Computed values

## the transition state of the gas-phase protolysis TaBr3Cl2 + HCl → TaBr2Cl3 + HBr, singlet path
ωB97X-D3(BJ) results
Ta-Br distance (breaking bond): 2.73 Å
Ta-Br Mayer bond order (breaking bond): 0.58
H-Cl distance (breaking bond): 1.59 Å
H-Cl Mayer bond order (breaking bond): 0.41
Ta-Cl distance (forming bond): 2.54 Å
Ta-Cl Mayer bond order (forming bond): 0.64